Calculated properties

| Formula | Space group | System | Method | Result |
|---|---|---|---|---|
| (10-11) Ga2Pd2MgSc surface | No. 164 | outermost layer a half-occupied layer of Sc, subsurface Ga | r2SCAN | surface energy 1.36 J/m² |
| ScAlO3 perovskite | Pnma | neutral O vacancy, site 8d at 0.19 0.56 0.69, O-rich | r2SCAN | unrelaxed formation energy 6.94 eV; change of net moment 0.0 μB |
| monoclinic HfO2 | No. 14 | barium–magnesium defect pair (BaHf–MgHf) | PBE0 | metastable transition level above valence band (-3/-4) 3.02 eV |
| (101) α-TaBiO4 surface | - | outermost layer Bi, subsurface O, from the bulk band edges | r2SCAN | electron affinity 2.28 eV |
| (010) orthorhombic GaAgS2 surface | - | outermost layer S, subsurface AgGa | r2SCAN | tensile surface stress averaged over directions 0.3 N/m |
| (001) Mg2Te3O8 surface | No. 15 | outermost layer O, subsurface Te, from the bulk band edges | HSE06 | electron affinity 1.99 eV |
| (1-12) BiLaSrBaO6 surface | No. 2 | outermost layer 2 O, subsurface O | r2SCAN | outer atoms move out from slab middle (O) -0.41 Å |
| Zr3C2O | C2/m | (001) surface, ending in 3 Zr over 3 C | r2SCAN | work function 4.52 eV |
| stannite SnCdCu2S4 | No. 121 | tin-site nickel (NiSn) | r2SCAN with HSE06 band edges | transition level above valence band (+2/0) 0.34 eV; transition level below conduction band (+2/0) 0.72 eV; transition level above valence band (0/-1) 0.39 eV; transition level below conduction band (0/-1) 0.67 eV |
| baddeleyite (ZrO2) | - | germanium–titanium defect pair (GeZr–TiZr) | r2SCAN | transition level above valence band (+1/0) 0.17 eV; transition level above valence band (0/-2) 3.02 eV; transition level above valence band (-2/-3) 3.68 eV |
| (110) Co5Ge3 surface | No. 65 | outermost layer a half-occupied layer of CoGe, subsurface Co | r2SCAN | moment within spheres of topmost atoms (Co) 1.70 μB |
| (110) ordered AgTe0.5S1.5 surface | No. 36 | outermost layer 2 S, subsurface Ag, from the bulk band edges | r2SCAN+rVV10 | electron affinity 3.86 eV |